DFT results

According to r2SCAN+rVV10, the band of the Si-Cl stretch of Cl bonded to Si (mixed with the motion of the slab's own bonds; one mode per cell) at the reacting site before the step Cl* + H* → HCl(g) (at the two atoms of one dimer (Si-Cl and Si-H)) on slab of Si(001) with an otherwise unterminated 2×1 surface (cell covering 2.4 square nanometres) has an avg. bond length (stretching bonds) of 2.076 Å, a Cartesian interatomic force constant along the bond of 13.6 eV/Å² and a contrib. of named motion to band of 80 %.

At the PBEsol level, the band of the C-H stretch of CH bonded to two C and Hf (5 modes per cell) at the reacting site before the step O-Hf(C5H5)(NMe2)2* → O-HfH(C5H5)(NMe2)* + MeN=CH2 (earlier: HfCp(NMe2)3 binds at O-H and loses NMe2 as HNMe2) on hydroxylated (101) face of α-cristobalite SiO₂ with 4.9 OH nm⁻² present as single silanols (cell covering 1.6 square nanometres) shows an avg. bond length (stretching bonds) of 1.092 Å.